DFT results

otherwise hydrogen-covered silicon (111) face, band of the scissor of PH2 bonded to Si (one mode per cell) at the reacting site after the step PH3(g) → PH2* + H* (at two neighbouring top atoms (bare Si and bare Si)), simulation cell of 1.2 nm² by GGA-PBEsol (remark: not checked against measurements; the product may have lower forms) -> I_IR per cell (E ⊥ surface) 2.1 km/mol
PtAl in P213, Pt vacancy by RPBE + dilute-defect thermodynamics with r2SCAN vibrations (remark: the same calculation in r2SCAN missed its lab check on diffusion in compounds) -> log10 of the equilibrium defect site fraction (per lattice site) at 400 °C, on-stoichiometry -9.9, lg c_d at thermal equilibrium, 400 °C, +0.2 at.% Al off stoichiometry, c_d per lattice site -4.2, lg c_d at thermal equilibrium, 400 °C, +0.2 at.% Pt off stoichiometry, c_d per lattice site -13.6
tetragonal (P42/nmc) Hf0.5Zr0.5O2 with Si on 6.25% of the cation sites, clamped to the polar phase's (111) plane at +2% biaxial strain, in its own lowest orientation, one quasi-random Hf15Zr15Si2O64 cell by r²SCAN (remark: not checked against measurements; the tetragonal cell is distorted, and is tetragonal only on average) -> tr(ε_∞)/3 4.74
electron-impact ion-pair formation from gas-phase CH₂I giving CHI⁺ and H⁻ by B2GP-PLYP-D3(BJ)//ωB97X-D3(BJ) (remark: not checked against measurements) -> 0 K thermochemical threshold energy 12.39 eV
monoclinic HfO₂, C replacing O adjacent to S replacing O (C_O–S_O), charge 0, on the O site with 3 Hf at 2.04 to 2.14 Å and the O site with 4 Hf at 2.14 to 2.25 Å, atom: C with 1 S at 1.82 Å and 4 Hf at 2.18 to 2.62 Å, part of the defect by HSE06 ΔSCF on r2SCAN geometries (remark: such values missed their lab check) -> C 1s BE shift referenced to the C_i defect with charge +4 -10.11 eV
zinc-blende InAs, Au replacing In (Au_In) by r2SCAN+rVV10 -> Bader charge of the Au atom in charge state -1 -0.25 e
titanium nitride (TiN) in Fm3̄m, type-B close-packed step edge with a triangular microfacet on the N-terminated (111) face, (332) vicinal model, 13.8 Å terrace width, non-reconstructed one-layer step, energetically preferred edge termination in PBEsol halfway between the chemical potential limits, 3-coordinate N as its lowest-coordinated atom, nitrogen deficiency of 0.67 atoms per edge repeat referenced to crystal and terraces by RPBE on rescaled PBEsol geometries (remark: such dipoles came out smaller than the few measured ones) -> step dipole per period along the edge (positive values lower the work function) 1.612 D
aqueous Ti(OH)₃-OTi(OH)₃ + HCl reaction (Ti–O cleavage, TiO₂ cluster model), microsolvated by 3 additional H2O, c(preassociated etchant) = 1 mol/L, entering ligand first adds to the metal center by LC-ωPBE-D3(BJ)/SMD//B3LYP-D4 (remark: this method missed its lab check; includes the metal's uptake of water; the metal may hold too few waters; forms with a further bridge, which can be much lower, were left out) -> Gibbs free energy of the product complex relative to the separated reactants at 25 °C 22.6 kJ/mol
Σ3 (221̄)/(001)[11̄0] ATGB in fcc Cu by GGA-PBEsol (remark: not checked against measurements) -> W_sep (work of separation) 3.03 J/m2
dissociation of adsorbed cyclo[C(CH₂CH)CH(O)CHCHCHCH] into cyclo[C(CHCH)CH(O)CHCHCHCH]* and H* on Ru(101̄1) by harmonic transition-state theory on optB88-vdW//rev-vdW-DF2 (remark: the same calculation in rev-vdW-DF2 missed its lab check on barriers) -> base-10 logarithm of the forward reaction rate constant in s⁻¹ at 200 °C 9.9, base-10 logarithm of the forward reaction rate constant in s⁻¹ at 300 °C 10.5, base-10 logarithm of the forward reaction rate constant in s⁻¹ at 400 °C 10.9, log10(k_rev/s⁻¹) at 300 °C, per site at unit coverages 5.1
amorphous indium-zinc oxide (1:5 In:Zn), O atom (bonded to 4 Zn; 2.59 Å from the defect) at interstitial H (charge -1; as a hydroxyl; nearest metals Zn at 2.4 Å, Zn at 2.4 Å, Zn at 2.6 Å, Zn at 2.8 Å and Zn at 2.9 Å) by r²SCAN (remark: such values missed their lab check; a learned potential made the glass; it may ionize in a larger cell; metals trap two of the electrons, and in HSE06 such forms are almost never as stable as charge +1; includes a lasting rearrangement of the glass) -> ¹⁷O NMR quadrupolar coupling parameter C_Q 2.77 MHz, EFG tensor asymmetry 0.31
bare NiSi(010), in the setting Pnma, whose b is the shortest axis, N atom (bonded to 2 C and Si) of intact adsorbed SiH2(NMe2)2, coverage 0.89 per nm² by RPBE ΔSCF on r2SCAN+rVV10 geometries (remark: not checked against measurements; the thin slab distorts; the surface is metastable, as it has a lower form; the hole is probably overscreened in this small cell) -> core-level N 1s binding-energy shift (relative to N bonded to 2 C and Si in gaseous SiH2(NMe2)2, after adding the adsorbate-free surface's work function) -0.24 eV
unsupported 4-cation-layer ZrO₂ (110) slab cleaved from the tetragonal P42/nmc phase, Miller indices referred to a 3.6 × 3.6 × 5.2 Å cell, 2 H₂O adsorbed per 26 Å² surface cell on each side by HSE06 on r2SCAN+rVV10 geometries (remark: not checked against measurements; sensitive to the arrangement of H; the k-mesh can miss a band edge) -> EA (bulk band edge, mean of both faces) 0.98 eV
bare Ir(111), surface Ir atom (bonded to 9 Ir, and to Cl and Ti of the adsorbate; 0.1 Å above the adsorbate-free surface's top heavy atom) beside intact adsorbed TiCl4, coverage 0.98 per nm² by r2SCAN+rVV10 -> shortest Ir–Ir bond 2.68 Å, longest Ir–Ir bond length 2.83 Å, r(Ir_surf–Cl_ads) 2.41 Å, r(Ir_surf–Ti_ads) 2.96 Å
clean (110) facet of W, reaction SiMe3(OMe) → C4H11OSi* + H* (by C-H scission; SiMe3(OMe) = methoxytrimethylsilane), supercell area of 1.13 nm² by RPBE//r2SCAN+rVV10 (remark: r2SCAN+rVV10 missed its lab check on barriers) -> activation energy E_a referenced to the adsorbed state 0.54 eV, apparent barrier (transition state vs. separated reactants) 0.98 eV
alpha-GeTe in R3m, interstitial Al by r2SCAN+rVV10 with HSE06 band edges (remark: a lower state may be missing; this method missed its lab check on levels) -> no-phonon line energy for hole trapping by the defect in charge state +2 0.39 eV, relaxation energy for hole capture in charge state +2 0.16 eV, mean phonon energy of the q → q + 1 hole-capture transition with q = +2 12 meV, lower-bound estimate of the Huang–Rhys parameter S for hole trapping in charge state +2 13.4, ΔE_b (classical, nonradiative hole capture, q = +2) 0.08 eV, PL band width W(300 K) for hole capture by the +2 state 0.22 eV